Simulation summary

monoclinic Li2ZrO3 (C2/c), (010) surface, 13.6 Å film by DFT (PBE) => surface energy γ 2.23 J m⁻²
TlTaS3 (Pnma), (010) surface, 7.1 Å film by PET-OMat-S (machine-learned potential) => surface energy γ 0.11 J m⁻²
CuSi2P3 (P3m1), (11-20) face, 5.6 Å film by PBE+D4 (remark: doubtful: it includes the strain energy of another functional's geometry) => surface energy γ 0.77 J m⁻²
NaAg4Br5 (C2/m), (1 0 0) face, 6.0 Å film by PET-OMat-S (machine-learned potential) => surface energy γ 0.15 J m⁻²